{"formula": "Cd3Mg2Se5", "sg": "Imm2", "xc": "WC", "calculated Eg (direct) [eV]": 1.063}
{"formula": "TaNbB3", "sg": "Amm2", "case": "uniaxial [010] strain of +1.5%", "xc": "TM", "calculated band gap [eV]": 0.00}
{"formula": "RhSn", "sg": "Pnma", "xc": "DFT-PBEsol", "electronic DOS in a window of about ±0.2 eV centered on the Fermi energy [states/eV per atom]": 0.451}
{"formula": "Ti6C5S", "sg": "C2/m", "case": "pressurized to 9 GPa", "xc": "DFT-PBEsol", "electronic DOS in a window of about ±0.4 eV centered on the Fermi energy [states/eV per atom]": 0.291}
{"formula": "Cs4BiAsO5", "sg": "Cm", "xc": "DFT-PBEsol", "median photon energy hν for optical transitions [eV]": 7.387}
{"formula": "CdSiP2", "sg": "I-42d", "xc": "r2SCAN0+SOC", "calculated Eg (direct) [eV]": 2.803, "lab value": "smallest direct gap = 2.65 eV (chalcopyrite, 293 K, thermoreflectance)"}
{"formula": "Sc2Ni11AuIn2", "sg": "I4/mmm", "xc": "DFT-PBEsol", "volumetric mass density [g cm⁻³]": 9.442, "mean nearest-neighbor separation [Å]": 2.588, "lattice parameter along the a axis [Å]": 5.326, "cell length c [Å]": 14.41, "avg. NN distance at the Ni site (12 neighbors) [Å]": 2.622}
{"formula": "C5H10F6N2O4Se2", "sg": "P21/c", "xc": "rVV10", "volumetric mass density [g cm⁻³]": 2.173, "mean nearest-neighbor separation [Å]": 1.299, "lattice parameter along the a axis [Å]": 7.271, "b [Å]": 14.94, "cell length c [Å]": 12.71, "β angle of the conventional unit cell [°]": 106.1}